Simulation summary

crystal  symmetry  theory  bulk modulus B_0 [GPa]
Hf3SnO8  P2  r2SCAN meta-GGA  191